formula & system & functional & remark & result \\
\hline
OH-terminated α-cristobalite SiO$_{2}$(101) with 4.9 single Si-OH groups per nm² & band of the C-C stretch of CH3 bonded to C (mixed with the rock of CH3 bonded to C; the 2nd highest in wavenumber of 3 such; one mode per cell) at the reacting site after the step O-H* + Mo(NtBu)2(NMe2)2 → O-Mo(NtBu)2(NMe2)* + HNMe2, A$_{cell}$ = 1.6 nm² & PBEsol & the product may have lower forms & avg. bond length (stretching bonds) 1.532 Å \\
β-Si$_{3}$N$_{4}$(0001) surface terminated with 6.0 NH$_{2}$ and 6.0 NH per nm² & band of the N-H stretch of weakly hydrogen-bonded NH bonded to two Si (the higher in wavenumber of 2 such; one mode per cell) at the reacting site before the step N-HfCl3* + NH3 → N-HfCl2(NH2)* + HCl (earlier: HfCl4 binds at N-H and loses Cl as HCl), A$_{cell}$ = 1.5 nm² & r2SCAN+rVV10 & - & avg. bond length (stretching bonds) 1.014 Å; axial component of the bond's Cartesian interatomic force constant 40.6 eV/Å²; length of the H···N hydrogen bond 2.38 Å \\